Calculated properties

Calculations on the reaction Si3H8(g) → SiH(SiH3)2* + H* (dissociative adsorption) at two neighbouring rebonded atoms at a step's foot (bare Si and bare Si) on H-covered Si(001)-(2×1) with rebonded SB step edges, apart from the reacting sites (4.73 nm² cell) with r²SCAN+rVV10 yield a ZPE correction to the adsorption energy of the unreacted adsorbed state of 0.00 eV and a ZPE contribution to the overall reaction energy, from the separated reactants to the product of 0.04 eV.